Computed values

SnZnO2 in I4mm, #107; DFT (LDA) (remark: without LO-TO splitting); highest phonon wavenumber at q = 0 (without LO–TO splitting) 541 cm⁻¹
Pb2SnTiO6 in Amm2; DFT-PBEsol (remark: without LO-TO splitting); highest phonon wavenumber at q = 0 (without LO–TO splitting) 770 cm⁻¹